Computed values

[r²SCAN+rVV10] wurtzite AlN with 16.7% Mg and 16.7% Si on the cation sublattice, (0001) film at +3% biaxial strain, one quasi-random Al32Mg8Si8N48 cell, lowest unconstrained path found for polarization reversal in 48 formula units (remark: not checked against measurements): activation barrier for ferroelectric switching = 74.6 meV per formula unit